Compound	Symmetry	Method	Enthalpy of formation [eV atom⁻¹]
AuBiC₂Zr₄	P-6m2	DFT (r2SCAN)	-0.8